Crystal & Symmetry & Case & Theory & Remark & Formation energy E$_{f}$ [eV] \\
\hline
ScMnFe$_{4}$ & F$\bar{4}$3m & neutral manganese vacancy defect (v$_{Mn}$), relative to the pure elements, supercell of 24 atoms & r²SCAN+rVV10 & - & 2.5 \\
Pd$_{2}$AgZn & Fm$\bar{3}$m & neutral silver antisite on the palladium site (Ag$_{Pd}$), relative to the pure elements, supercell of 32 atoms & HSE06 & doubtful: it includes the strain energy of another functional's geometry & 1.0 \\